Computed values

According to HSE06 on r2SCAN geometries, an In atom (bonded to 5 O; 3.96 Å from the defect) at an O vacancy (charge +2; the missing O was bonded to 2 In and 1 Zn; nearest metals Zn at 1.9 Å, In at 1.9 Å, In at 2.3 Å, In at 3.1 Å and In at 3.2 Å) in amorphous phase of In-Ga-Zn-O with 4:1:1 cation stoichiometry (remark: such values missed their lab check, which had only other elements; a learned potential made the glass; the sign means little, as η is near 1) has a C_Q (e²qQ/h) of ¹¹⁵In of -223 MHz. According to r2SCAN, an In atom (bonded to 5 O; to 6 O without the defect; 3.43 Å from the defect) at an O vacancy (charge +2; the missing O was bonded to 4 In; nearest metals In at 2.3 Å, In at 2.7 Å, In at 2.7 Å, In at 2.8 Å and In at 3.4 Å) in amorphous indium-zinc oxide (5:1 In:Zn) (remark: such values missed their lab check, which had only other elements; a learned potential made the glass; the sign means little, as η is near 1) has a C_Q (e²qQ/h) of ¹¹⁵In of 254 MHz and an asymmetry ηQ of the quadrupole coupling tensor of 0.95. According to HSE06 on r2SCAN geometries, an In atom (bonded to 5 O; 3.96 Å from the defect) at interstitial H (charge -1; as H on metal; nearest metals Zn at 1.7 Å, In at 1.8 Å, Zn at 2.7 Å, Zn at 2.8 Å and Zn at 3.0 Å) in amorphous phase of In-Ga-Zn-O with 2:1:3 cation stoichiometry (remark: such values missed their lab check, which had only other elements; a learned potential made the glass; usually not the lowest form at this charge; includes a lasting rearrangement of the glass) has a C_Q (e²qQ/h) of ¹¹⁵In of 55 MHz. At the HSE06 on r2SCAN geometries level, an In atom (bonded to 5 O; 3.72 Å from the defect) at an O vacancy with one H 2.3 Å away (charge -1; as H on metal; the missing O was bonded to 1 In and 2 Ga; the metals nearest to the vacant site are Ga at 1.5 Å, Zn at 1.6 Å, Zn at 2.3 Å, Ga at 2.5 Å and Ga at 3.0 Å) in InGaZnO4 in the amorphous state (remark: such values missed their lab check, which had only other elements; a learned potential made the glass; metals trap two of the electrons, and in HSE06 such forms are almost never as stable as charge +1) shows a C_Q (e²qQ/h) of ¹¹⁵In of 293 MHz. At the r2SCAN level, an In atom (bonded to 5 O at 2.07 to 2.20 Å) in amorphous phase of In-Ga-Zn-O with 3:1:1 cation stoichiometry (quenched sample no. 6, free of defects) (remark: such values missed their lab check, which had only other elements; a learned potential made the glass) shows a C_Q (e²qQ/h) of ¹¹⁵In of 220 MHz and an asymmetry ηQ of the quadrupole coupling tensor of 0.11. At the LAK on r2SCAN geometries level, an In atom (with a share of the trapped electrons; neighbours O at 2.09, 2.17, 2.17, 2.23 and 2.35 Å; nearest metal Ga at 2.73 Å; 4.86 Å from the defect) at interstitial H (charge -1; as a hydroxyl; nearest metals Ga at 2.4 Å, Ga at 2.5 Å, Ga at 2.5 Å, In at 2.9 Å and Ga at 3.2 Å) in amorphous In-Ga oxide (In:Ga = 1:2) (remark: such values missed their lab check, which had only other elements; a learned potential made the glass; metals trap two of the electrons, and in HSE06 such forms are almost never as stable as charge +1) shows a C_Q (e²qQ/h) of ¹¹⁵In of -116 MHz and an asymmetry ηQ of the quadrupole coupling tensor of 0.28. At the LAK on r2SCAN geometries level, an In atom (bonded to 6 O; 2.73 Å from the defect) at interstitial H (charge -1; as a hydroxyl; nearest metals In at 2.5 Å, In at 2.6 Å, In at 2.7 Å, Ga at 2.8 Å and Ga at 3.1 Å) in amorphous indium-gallium oxide (2:1 In:Ga) (remark: such values missed their lab check, which had only other elements; a learned potential made the glass; metals trap two of the electrons, and in HSE06 such forms are almost never as stable as charge +1; includes a lasting rearrangement of the glass) shows a C_Q (e²qQ/h) of ¹¹⁵In of 199 MHz. At the HSE06 on r2SCAN geometries level, an In atom (bonded to 6 O at 2.13 to 2.32 Å) in amorphous indium-zinc oxide (1:1 In:Zn) (quenched sample no. 6, free of defects) (remark: such values missed their lab check, which had only other elements; a learned potential made the glass) shows a C_Q (e²qQ/h) of ¹¹⁵In of 226 MHz. According to HSE06 on r2SCAN geometries, an In atom (bonded to 6 O; 3.48 Å from the defect) at an O vacancy holding one H (charge +1; as H on metal; the missing O was bonded to 2 Ga and 1 Zn; nearest metals Ga at 1.8 Å, Zn at 1.9 Å, Ga at 2.8 Å, Ga at 3.2 Å and In at 3.5 Å) in amorphous phase of In-Ga-Zn-O with 10:1:1 cation stoichiometry (remark: such values missed their lab check, which had only other elements; a learned potential made the glass) has a C_Q (e²qQ/h) of ¹¹⁵In of -292 MHz. According to LAK on r2SCAN geometries, an In atom (bonded to 5 O; 2.85 Å from the defect) at interstitial H (charge -1; as a hydroxyl; nearest metals Zn at 2.5 Å, In at 2.8 Å, In at 3.0 Å, In at 3.1 Å and Zn at 3.2 Å) in amorphous In-Ga-Zn oxide (In:Ga:Zn = 2:1:2) (remark: such values missed their lab check, which had only other elements; a learned potential made the glass; metals trap two of the electrons, and in HSE06 such forms are almost never as stable as charge +1) has a C_Q (e²qQ/h) of ¹¹⁵In of -253 MHz. According to HSE06 on r2SCAN geometries, an In atom (bonded to 5 O; to 6 O without the defect; 2.33 Å from the defect) at interstitial H (charge -1; as a hydroxyl; nearest metals In at 2.3 Å, In at 2.4 Å, In at 2.7 Å, In at 2.9 Å and In at 2.9 Å) in amorphous In-Ga oxide (In:Ga = 3:1) (remark: such values missed their lab check, which had only other elements; a learned potential made the glass; metals trap two of the electrons, and in HSE06 such forms are almost never as stable as charge +1) has a C_Q (e²qQ/h) of ¹¹⁵In of 179 MHz. At the HSE06 on r2SCAN geometries level, an In atom (bonded to 5 O; 3.93 Å from the defect) at an O vacancy with one H 2.3 Å away (charge -1; as H on metal; the missing O was bonded to 1 In, 2 Ga and 1 Zn; the metals nearest to the vacant site are Ga at 1.6 Å, In at 1.7 Å, Ga at 2.5 Å, Zn at 2.6 Å and In at 3.7 Å) in amorphous In-Ga-Zn oxide (In:Ga:Zn = 1:2:1) (remark: such values missed their lab check, which had only other elements; a learned potential made the glass; metals trap two of the electrons, and in HSE06 such forms are almost never as stable as charge +1) shows a C_Q (e²qQ/h) of ¹¹⁵In of -285 MHz. According to HSE06 on r2SCAN geometries, an In atom (bonded to 5 O; 3.19 Å from the defect) at an O vacancy holding two H (charge +2; as one H on metal and a hydroxyl; the missing O was bonded to 2 In and 2 Zn; nearest metals Zn at 2.2 Å, In at 2.2 Å, Zn at 2.3 Å, In at 2.6 Å and In at 2.9 Å) in amorphous indium-zinc oxide (2:1 In:Zn) (remark: such values missed their lab check, which had only other elements; a learned potential made the glass; includes a lasting rearrangement of the glass) has a C_Q (e²qQ/h) of ¹¹⁵In of 238 MHz. According to r2SCAN, an In atom (bonded to 6 O at 2.06 to 2.44 Å) (the lower in coupling of 2 such) in In2O3 in the amorphous state (quenched sample no. 6, free of defects) (remark: such values missed their lab check, which had only other elements; a learned potential made the glass) has a C_Q (e²qQ/h) of ¹¹⁵In of -217 MHz and an asymmetry ηQ of the quadrupole coupling tensor of 0.56. According to HSE06 on r2SCAN geometries, an In atom (bonded to 5 O; 3.59 Å from the defect) at an O vacancy (charge 0; the missing O was bonded to 1 In and 2 Ga; nearest metals Ga at 1.5 Å, Ga at 1.7 Å, In at 2.7 Å, Ga at 3.3 Å and Zn at 3.6 Å) in amorphous In-Ga-Zn oxide (In:Ga:Zn = 3:2:1) (remark: such values missed their lab check, which had only other elements; a learned potential made the glass) has a C_Q (e²qQ/h) of ¹¹⁵In of -221 MHz. At the LAK on r2SCAN geometries level, an In atom (bonded to 5 O; 3.83 Å from the defect) at interstitial H (charge -1; as a hydroxyl; nearest metals Ga at 2.4 Å, Ga at 2.5 Å, In at 2.5 Å, Ga at 3.3 Å and Ga at 3.5 Å) in amorphous In-Ga-Zn oxide (In:Ga:Zn = 1:4:1) (remark: such values missed their lab check, which had only other elements; a learned potential made the glass; the structure isn't a minimum in HSE06; metals trap two of the electrons, and in HSE06 such forms are almost never as stable as charge +1; includes a lasting rearrangement of the glass) shows a C_Q (e²qQ/h) of ¹¹⁵In of 173 MHz. According to LAK on r2SCAN geometries, an In atom (with a share of the trapped electrons; neighbours O at 2.16, 2.19, 2.24 and 2.24 Å; nearest metal In at 3.16 Å; 1.96 Å from the defect) at an O vacancy holding one H (charge -1; as H on metal; the missing O was bonded to 3 In and 1 Zn; nearest metals In at 2.0 Å, In at 2.0 Å, Zn at 2.3 Å, In at 2.7 Å and Zn at 3.2 Å) in amorphous phase of In-Ga-Zn-O with 4:2:3 cation stoichiometry (remark: such values missed their lab check, which had only other elements; a learned potential made the glass; it may ionize in a larger cell; metals trap two of the electrons, and in HSE06 such forms are almost never as stable as charge +1) has a C_Q (e²qQ/h) of ¹¹⁵In of 284 MHz and an asymmetry ηQ of the quadrupole coupling tensor of 0.18. At the HSE06 on r2SCAN geometries level, an In atom (bonded to 5 O; to 6 O without the defect; 2.39 Å from the defect) at an O vacancy (charge +2; the missing O was bonded to 1 In and 2 Ga; nearest metals Ga at 1.8 Å, In at 2.4 Å, Ga at 2.7 Å, Ga at 3.2 Å and In at 3.6 Å) in amorphous In-Ga-Zn oxide (In:Ga:Zn = 1:1:2) (remark: such values missed their lab check, which had only other elements; a learned potential made the glass) shows a C_Q (e²qQ/h) of ¹¹⁵In of -216 MHz. At the LAK on r2SCAN geometries level, an In atom (with a share of the trapped electrons; neighbours O at 2.08, 2.25 and 2.37 Å; nearest metal Zn at 2.81 Å; 2.73 Å from the defect) at interstitial H (charge -1; as a hydroxyl; nearest metals In at 2.3 Å, Zn at 2.5 Å, In at 2.5 Å, In at 2.7 Å and Zn at 3.0 Å) in amorphous phase of In-Ga-Zn-O with 5:1:3 cation stoichiometry (remark: such values missed their lab check, which had only other elements; a learned potential made the glass; metals trap two of the electrons, and in HSE06 such forms are almost never as stable as charge +1; includes a lasting rearrangement of the glass) shows a C_Q (e²qQ/h) of ¹¹⁵In of -381 MHz and an asymmetry ηQ of the quadrupole coupling tensor of 0.41. At the LAK on r2SCAN geometries level, an In atom (bonded to 6 O; 3.53 Å from the defect) at interstitial H (charge +1; as a hydroxyl; nearest metals Ga at 2.5 Å, Zn at 2.6 Å, Zn at 2.8 Å, In at 2.9 Å and In at 2.9 Å) in amorphous phase of In-Ga-Zn-O with 2:3:1 cation stoichiometry (remark: such values missed their lab check, which had only other elements; a learned potential made the glass) shows a C_Q (e²qQ/h) of ¹¹⁵In of -272 MHz. According to r2SCAN, an In atom (bonded to 5 O; to 6 O without the defect; 3.19 Å from the defect) at interstitial H (charge +1; as a hydroxyl; nearest metals Zn at 2.6 Å, In at 2.7 Å, In at 3.0 Å, In at 3.0 Å and In at 3.0 Å) in amorphous phase of In-Ga-Zn-O with 2:1:1 cation stoichiometry (remark: such values missed their lab check, which had only other elements; a learned potential made the glass; includes a lasting rearrangement of the glass) has a C_Q (e²qQ/h) of ¹¹⁵In of 260 MHz and an asymmetry ηQ of the quadrupole coupling tensor of 0.85. According to HSE06 on r2SCAN geometries, an In atom (bonded to 6 O at 2.13 to 2.32 Å) in amorphous In-Zn oxide (In:Zn = 1:2) (defect-free, quenched sample 7) (remark: such values missed their lab check, which had only other elements; a learned potential made the glass) has a C_Q (e²qQ/h) of ¹¹⁵In of -163 MHz. At the HSE06 on r2SCAN geometries level, an In atom (bonded to 5 O; 3.13 Å from the defect) at interstitial H (charge -1; as H on metal; nearest metals Zn at 1.6 Å, Zn at 1.7 Å, In at 3.0 Å, Zn at 3.0 Å and In at 3.1 Å) in amorphous indium-zinc oxide (1:3 In:Zn) (remark: such values missed their lab check, which had only other elements; a learned potential made the glass; the structure isn't a minimum in HSE06; usually not the lowest form at this charge) shows a C_Q (e²qQ/h) of ¹¹⁵In of -188 MHz.